DFT results

## Si2N2O (Cmc21), B on Si's site, charge -1, atom: Si with 1 O at 1.63 Å and 3 N at 1.71 to 1.74 Å, 2.8 Å from the defect
PBEsol ΔSCF on r2SCAN geometries results
remark: such values missed their lab check; the frozen core may make Si's shifts 10 to 20% too large
core-level Si 2p binding-energy shift (relative to the perfect crystal): -0.85 eV